| Formula | Symmetry | System | Functional | E_f [eV] |
|---|---|---|---|---|
| Co2FeAl | Fm-3m | neutral Fe-on-Al antisite, 32-atom cell, from the pure elements | PBEsol | 1.4 |